First-principles data

| formula | symmetry | case | functional | calculated bandgap energy [eV] | expt. |
|---|---|---|---|---|---|
| Ir3Al5 | P2/m | on the lattice of Ag3Al5 | HSE | 0.00 | - |
| Y2Ag2TeSSe2 | Cm | - | CAM-B3LYP | 4.22 | - |
| rock-salt titanium nitride | - | - | r2SCAN+D3(BJ) | 0.00 | band gap 0 eV (rock-salt (B1), a metal, no gap) |
| LaPt2As2 | I4/mmm | - | GGA-PBEsol | 0.00 | - |
| Ni6Au3Zn2Cu | C2/m | - | r²SCAN | 0.00 | - |
| B7NP6 | I-4m2 | -2.4% uniaxial strain along [001] | B3PW91 | 1.71 | - |
| ordered Zn0.5Cd0.5Te | Pmn2_1 | - | HSE | 1.92 | - |
| Nb5Hf | C2/m | - | GGA-PBEsol | 0.00 | - |
| B3P2Sb | P3m1 | -0.75% biaxial strain in the (0001) plane | HSE | 0.76 | - |
| SnVS3Se | P3m1 | on the lattice of SnTaS3Se | DFT-LDA | 0.00 | - |
| GaSeF | C2/m | - | DD-RSH-CAM | 3.96 | - |
| V3Ag4 | P6/mmm | on the lattice of V3Pd4 | DFT-LDA | 0.00 | - |
| As2Sb2SeSTe4 | P2/m | - | rVV10 | 0.00 | - |
| Cu4SnGeS6 | Cm | +3% biaxial strain in the (100) plane, other dimensions held | r²SCAN | 0.00 | - |
| Al2Se2S | Cm | - | DFT-LDA | 1.18 | - |
| NbCoNiAl | F-43m | at 1.5 GPa | r²SCAN | 0.00 | - |